First-principles data

We ran transition-state theory on HSE06-D3(BJ)//r2SCAN+rVV10 on the ligand transfer F* + AlH(CH3)2 → H* + AlF(CH3)2, which hands H to a top Si atom (originally bonded to 3 O and 1 F) on α-cristobalite SiO$_2$(101) with 4.9 F atoms per nm² (A = 1.63 nm² per surface cell) (remark: r2SCAN+rVV10 missed its lab check on barriers; a higher saddle may lie on the way) and found that its log10 of the rate per empty site in s⁻¹ for gas-phase reactant at 1 Torr crossing the barrier at 150 °C is 4.2, its log10 of the rate per empty site in s⁻¹ for gas-phase reactant at 1 Torr crossing the barrier at 250 °C is 3.6, its log10 of the rate per empty site in s⁻¹ for gas-phase reactant at 1 Torr crossing the barrier at 350 °C is 3.2, its log10 of the rate coefficient in s⁻¹ for crossing the activation barrier from the adsorbed state, 150 °C is 9.9, its log10 of the rate coefficient in s⁻¹ for crossing the activation barrier from the adsorbed state, 250 °C is 10.4 and its log10 of the rate coefficient in s⁻¹ for crossing the activation barrier from the adsorbed state, 350 °C is 10.6.